Computed values

cyclo[C(CH2CH3)CH2CH2CH2CH2CH2] adsorbed on Ru(10-11)
functional: optB88-vdW//rev-vdW-DF2
remark: the same calculation in rev-vdW-DF2 missed its lab check
ΔEf [CH4(g)/H2(g) reference]: 4.77 eV

interstitial F in amorphous InGaZnO4 of low density (4.75 g/cm³), at a site where it rests at charge -1 as a fluoride ion, with F bonded to Ga at 2.06 Å, In at 2.18 Å, Fermi level at the conduction band minimum, against ½F2
functional: HISS
remark: a learned potential made the glass; not checked against measurements; one site in one model
E_f (q = -1): -3.84 eV

atomic O coadsorbed with 4.5 preadsorbed N(CH3)2 per nm² on Mo(110), 1.12 nm² of surface per periodic cell
functional: rev-vdW-DF2
remark: this method missed its lab check on clean surfaces
ΔEf [H2O(g)/H2(g) reference]: -1.72 eV
ΔΔE_ads vs. clean surface (positive = weaker binding): 0.11 eV

Ir(111) with adsorbed Ir(CH2CHCH)(CO)3
functional: r2SCAN+rVV10//rev-vdW-DF2
remark: the same calculation in rev-vdW-DF2 missed its lab check; some starts fell apart, so it may be short-lived
ΔEf [Ir(s), CH4(g), H2O(g), H2(g) reference]: 6.92 eV

Rh(111) with adsorbed CH2CHCCHCHCHC
functional: optB88-vdW//rev-vdW-DF2
remark: the same calculation in rev-vdW-DF2 missed its lab check
ΔEf [CH4(g)/H2(g) reference]: 5.96 eV

CH3NC(CH2)NCH3 adsorbed on the Si-terminated CoSi2(111) surface
functional: RPBE//rev-vdW-DF2
remark: the same calculation in rev-vdW-DF2 missed its lab check
formation energy (gas-phase references: CH4, NH3, H2): 5.78 eV